First-principles data

A (010)-oriented surface of ordered AlAs0.6Sb0.4 (space group No. 8) (4.2 Å thick) was studied in r2SCAN, where its surface energy equals 0.59 J/m2.